Calculated properties

- UHO in F-43m, cubic: DFT-r2SCAN absorption of a small sphere in water (400 to 700 nm) 24 μm²/μm³, absorption of a small sphere in water (700 to 1350 nm) 14 μm²/μm³
- PdMg₃Y₃Ge₂ in P-62m, hexagonal: DFT-r2SCAN absorption of a small sphere in water (400 to 700 nm) 14 μm²/μm³, absorption of a small sphere in water (700 to 1350 nm) 5.5 μm²/μm³
- Sn₄Rh₃NiSr₂ in P-4m2, tetragonal: DFT-r2SCAN absorption of a small sphere in water (400 to 700 nm) 31 μm²/μm³, absorption of a small sphere in water (700 to 1350 nm) 6.1 μm²/μm³
- YSc2As3 in P-3m1: DFT-r2SCAN absorption of a small sphere in water (400 to 700 nm) 12 μm²/μm³, absorption of a small sphere in water (700 to 1350 nm) 3.7 μm²/μm³
- ZnPd₂Mg₅ in Pbam, orthorhombic: DFT-r2SCAN absorption of a small sphere in water (400 to 700 nm) 19 μm²/μm³, absorption of a small sphere in water (700 to 1350 nm) 2.7 μm²/μm³
- Ca2Ni2Si in Fdd2: DFT-r2SCAN absorption of a small sphere in water (400 to 700 nm) 24 μm²/μm³, absorption of a small sphere in water (700 to 1350 nm) 5.7 μm²/μm³
- InPtCa₂ in Amm2, orthorhombic: DFT-r2SCAN absorption of a small sphere in water (400 to 700 nm) 29 μm²/μm³, absorption of a small sphere in water (700 to 1350 nm) 7.5 μm²/μm³
- Co₂NdAs₂ in I4/mmm, tetragonal: DFT-r2SCAN absorption of a small sphere in water (400 to 700 nm) 17 μm²/μm³, absorption of a small sphere in water (700 to 1350 nm) 6.3 μm²/μm³
- AgCoZr₂ in P4/mmm, tetragonal: DFT-r2SCAN absorption of a small sphere in water (400 to 700 nm) 18 μm²/μm³, absorption of a small sphere in water (700 to 1350 nm) 6.2 μm²/μm³
- Au₅Cu₄Pt₄ in I4/m, tetragonal: DFT-r2SCAN absorption of a small sphere in water (400 to 700 nm) 18 μm²/μm³, absorption of a small sphere in water (700 to 1350 nm) 3.8 μm²/μm³
- In₃Au₁₀ in P6₃/m, hexagonal: DFT-r2SCAN absorption of a small sphere in water (400 to 700 nm) 21 μm²/μm³, absorption of a small sphere in water (700 to 1350 nm) 1.9 μm²/μm³
- WCaB₃ in P2₁/m, monoclinic: DFT-r2SCAN absorption of a small sphere in water (400 to 700 nm) 17 μm²/μm³, absorption of a small sphere in water (700 to 1350 nm) 6.5 μm²/μm³
- AlAgZr₂ in I4/mmm, tetragonal: DFT-r2SCAN absorption of a small sphere in water (400 to 700 nm) 17 μm²/μm³, absorption of a small sphere in water (700 to 1350 nm) 7.1 μm²/μm³
- BiSnAg₆ in P-6m2, hexagonal: DFT-r2SCAN absorption of a small sphere in water (400 to 700 nm) 18 μm²/μm³, absorption of a small sphere in water (700 to 1350 nm) 2.9 μm²/μm³
- Ga₂Rh₂Mg₃ in R-3m, rhombohedral: DFT-r2SCAN absorption of a small sphere in water (400 to 700 nm) 20 μm²/μm³, absorption of a small sphere in water (700 to 1350 nm) 5.6 μm²/μm³
- Rh₃Si₂ in P-3m1, trigonal: DFT-r2SCAN absorption of a small sphere in water (400 to 700 nm) 16 μm²/μm³, absorption of a small sphere in water (700 to 1350 nm) 6.9 μm²/μm³
- Ir₂NiV in P4/mmm, tetragonal: DFT-r2SCAN absorption of a small sphere in water (400 to 700 nm) 6.7 μm²/μm³, absorption of a small sphere in water (700 to 1350 nm) 2.3 μm²/μm³
- GaInPd₁₄ in P4/mmm, tetragonal: DFT-r2SCAN absorption of a small sphere in water (400 to 700 nm) 18 μm²/μm³, absorption of a small sphere in water (700 to 1350 nm) 3.6 μm²/μm³
- Ga₂AuAgBa in Imm2, orthorhombic: DFT-r2SCAN absorption of a small sphere in water (400 to 700 nm) 21 μm²/μm³, absorption of a small sphere in water (700 to 1350 nm) 4.5 μm²/μm³
- Sc₂TeSe in P6₃/mmc, hexagonal: DFT-r2SCAN absorption of a small sphere in water (400 to 700 nm) 27 μm²/μm³, absorption of a small sphere in water (700 to 1350 nm) 8.8 μm²/μm³
- GaZnCu in F-43m, cubic: DFT-r2SCAN absorption of a small sphere in water (400 to 700 nm) 14 μm²/μm³, absorption of a small sphere in water (700 to 1350 nm) 1.1 μm²/μm³
- Ni₈Hf₃Mg in R3m, rhombohedral: DFT-r2SCAN absorption of a small sphere in water (400 to 700 nm) 15 μm²/μm³, absorption of a small sphere in water (700 to 1350 nm) 3.1 μm²/μm³
- Au₃MgSc₂ in P-3m1, trigonal: DFT-r2SCAN absorption of a small sphere in water (400 to 700 nm) 30 μm²/μm³, absorption of a small sphere in water (700 to 1350 nm) 4.7 μm²/μm³
- PtSrN in P4₂/mmc, tetragonal: DFT-r2SCAN absorption of a small sphere in water (400 to 700 nm) 32 μm²/μm³, absorption of a small sphere in water (700 to 1350 nm) 5.3 μm²/μm³